First-principles data

Q: What does PBE0 give for wurtzite SiGe?
A: The computed minimum direct band gap is 1.607 eV.

Q: What does PBEsol give for LaRu3Si2 (P6/mmm) (-2.4% biaxial strain in the (0001) plane, other dimensions held)?
A: The mean density of states in a window of roughly ±0.2 eV centred on EF is 0.887 states/eV per atom, the strain energy is 24.98 meV atom⁻¹ and the mean in-plane normal stress in the tension-positive convention is -10.66 GPa.

Q: What does PBEsol give for InAlAsSb (P3m1, trigonal) (uniaxial [11-20] strain of +1%)?
A: The strain energy is 0.599 meV atom⁻¹ and the uniaxial stress σ (positive in tension) is 0.646 GPa.

Task: estimate the r2SCAN result for NbW (Pm-3m).
Answer: ΔHf -0.03 eV atom⁻¹

Q: What does PBE give for BaPtBi (P2_13, cubic) (remark: without LO-TO splitting)?
A: The highest optical phonon frequency at Γ is 135 cm-1.

Q: What does PBE+D3(BJ) give for WMoSSe3 (P3m1) (+0.8% uniaxial strain along [11-20])?
A: The strain energy is 0.686 meV atom⁻¹ and the uniaxial stress σ (positive in tension) is 1.505 GPa.

Task: estimate the PBEsol result for CoFeTiO5 (Cm).
Answer: mean density of states in a window of roughly ±0.4 eV centred on EF 0.493 states/eV per atom and largest single-site spin moment (m_max) 0.880 μ_B

Task: estimate the PBEsol result for BaNi2N2O8 (R-3, rhombohedral).
Answer: density 5.017 g cm⁻³, average nearest-neighbor distance 1.588 Å, unit-cell parameter a 4.582 Å, unit-cell parameter c 22.43 Å and mean bond length between the N site and its 4 nearest neighbours 1.405 Å